Calculated properties

- Zn<sub>2</sub>MgO<sub>3</sub> (Cm), neutral vacant magnesium site (site 1 of 2), 36-atom simulation cell, with respect to the elemental phases: GGA-PBEsol defect formation energy 8.2 eV
- HgCd<sub>2</sub>STe<sub>2</sub> (Imm2): r2SCAN meta-GGA lattice constant a 4.507 Å, lattice constant b 4.509 Å, lattice constant c 18.85 Å, density 6.180 g/cm³, mean distance to the nearest neighbour 2.712 Å, mean distance from S to its 4 nearest neighbours 2.617 Å
- jadeite (AlNaSi<sub>2</sub>O<sub>6</sub>) (C2/c), neutral vacant aluminum site, 40-atom simulation cell, with respect to the elemental phases: GGA-PBEsol defect formation energy 13.4 eV
- LaAgMg<sub>2</sub> (Fm-3m): PET-OMAD-S (machine-learned potential) Poisson's ratio (Hill average) 0.423, longitudinal speed of sound in a polycrystal 3.171 km/s, transverse speed of sound in a polycrystal 1.159 km/s, elastic Debye temperature 136.6 K
- IrRuSi<sub>4</sub>(11-20) slab (R-3m), thickness t = 3.8 Å: GGA-PBEsol work function 4.8 eV
- Ga<sub>3</sub>In<sub>2</sub>PAs<sub>4</sub>(11-20) slab (R3m), thickness t = 6.1 Å: r2SCAN meta-GGA mean distance to the nearest neighbour 2.447 Å, distance between the film's outermost nuclei 4.858 Å, shortest distance between two atoms 2.314 Å
- 3R-WS2 (R3m), sheet, 3 layers: r2SCAN+D3(BJ) cleavage energy 0.5 J/m²
- Cu<sub>2</sub>Co (P-3m1): GGA-PBEsol density of states within about 0.2 eV of the Fermi level 0.797 states/eV per atom, mean Fermi velocity 3.918 10⁵ m/s, spin polarisation near the Fermi level -57.26 %, largest spin moment on one atom 1.601 μB
- bcc Fe (Im-3m): GGA-PBE density of states within about 0.2 eV of the Fermi level 0.961 states/eV per atom, mean Fermi velocity 3.975 10⁵ m/s, spin polarisation near the Fermi level 47.77 %, largest spin moment on one atom 2.195 μB [observed: ordered moment 2.22 μB (bcc, for Fe, polarised neutron diffraction)]
- PtSrAs (P6<sub>3</sub>/mmc), gallium substitutional on arsenic, 1/8 substitution: GGA-PBE (remark: doubtful) substitution energy 0.7 eV
- AlN(11-20) slab, thickness t = 7.8 Å: GGA-PBE ionization potential 5.6 eV [observed: AlN (P63mc): ionisation energy 9.5 eV (air-exposed epitaxial film, unchanged after sputter and anneal, synchrotron ARUPS)]
- Cd<sub>2</sub>SSe (P3m1), neutral vacant sulfur site (site 3 of 3), supercell size: 36 atoms: GGA-PBEsol theoretical widest gap near the Fermi level 0.869 eV, theoretical gap between filled and empty levels 0.869 eV
- SnMgN<sub>2</sub> (R3m), neutral magnesium antisite on the tin site, 28-atom simulation cell, with respect to the elemental phases: RPBE (remark: doubtful: it includes the strain energy of another functional's geometry) defect formation energy 0.1 eV
- WSSe (P3m1): r2SCAN+D3(BJ) volume 19 Å³ per atom
- SnSi<sub>4</sub>C<sub>5</sub> (P3m1), aluminum substitutional on tin, 1/4 substitution: GGA-PBE (remark: doubtful) substitution energy -2.3 eV
- MoReS4 (Cm), sheet, 2 layers: DFT-LDA theoretical band gap 0.0 eV